Crystal  System  Functional  Remark  Result
free-standing ZrO2 slab (parent phase: antipolar orthorhombic Pbca, orientation: (100), cation layers: 7)  indexed on a 10.1 × 5.3 × 5.1 Å cell, bare  r2SCAN+rVV10  not checked against measurements  effective coordination number in cation layer 1, counted from the surface with the higher vacuum level 4.9; effective coordination number in cation layer 2, counted from the surface with the higher vacuum level 6.3; effective coordination number in cation layer 3, counted from the surface with the higher vacuum level 6.2; effective coordination number in cation layer 4, counted from the surface with the higher vacuum level 6.8; effective coordination number in cation layer 5, counted from the surface with the higher vacuum level 6.9; effective coordination number in cation layer 6, counted from the surface with the higher vacuum level 6.8
a free-standing (100) film of 5 cation layers cut from monoclinic (P21/c) HfO2  bare  r2SCAN+rVV10  not checked against measurements  effective coordination number in cation layer 1, counted from the surface with the higher vacuum level 5.3; effective coordination number in cation layer 2, counted from the surface with the higher vacuum level 6.7; effective coordination number in cation layer 3, counted from the surface with the higher vacuum level 6.8; effective coordination number in cation layer 4, counted from the surface with the higher vacuum level 6.8; effective coordination number in cation layer 5, counted from the surface with the higher vacuum level 4.8
free-standing (001) slab of tetragonal (P42/nmc) Hf0.5Zr0.5O2 with 8 cation layers  indexed on a 3.6 × 3.6 × 5.2 Å cell, Hf and Zr in alternate planes, in-plane lattice relaxed, with areas as cut, bare  r2SCAN+rVV10  not checked against measurements; the film left that phase as it relaxed, and what it became depends on the search  cation layer 1 effective coordination number (layers numbered from the surface, mean of top and bottom) 5.1; cation layer 2 effective coordination number (layers numbered from the surface, mean of top and bottom) 6.3; cation layer 3 effective coordination number (layers numbered from the surface, mean of top and bottom) 6.65; cation layer 4 effective coordination number (layers numbered from the surface, mean of top and bottom) 6.7